Simulation summary

| Crystal | Symmetry | Functional | m<sub>e</sub>*[100] [m_e] | Electron effective mass along the c axis [m_e] | m<sub>e</sub>* along b [m_e] |
|---|---|---|---|---|---|
| LiVO<sub>5</sub>Te | #19 | DFT (r2SCAN) | 9.0 | 23 | 32 |